First-principles data

HSE06 gives Al$_{8}$As$_{3}$Sb$_{5}$ (R3m) (at 8 GPa) a calculated smallest direct gap of 1.348 eV.
HSE06@PBE gives S1 Se1 Te1 Zn3 (Imm2) ([010] axis strained by +3%, remaining dimensions unchanged) a calculated smallest direct gap of 1.783 eV.